gas-phase reaction FeCpH(CO)2 → FeCp(CO)2 + H | PBE0-D3(BJ) | Fe-L bond length in the reactant (L = leaving ligand, bound through H): 1.479 angstrom | total Wiberg-Mayer bond index to the leaving ligand: 0.63 | compliance-based force constant of the bond that breaks: 242 N/m | net charge on the dissociating ligand in the undissociated reactant from Bader analysis: -0.15 e | electronic dissociation energy with fragments kept at their geometries in the reactant: 268 kJ/mol